CsCuF6 in R-3
functional: HSE06
theoretical electronic band gap: 2.84 eV

wurtzite GaAs in P6₃mc
functional: HSE06
theoretical electronic band gap: 1.44 eV
observed: GaAs (cubic, F-43m): band gap 1.42 eV (direct)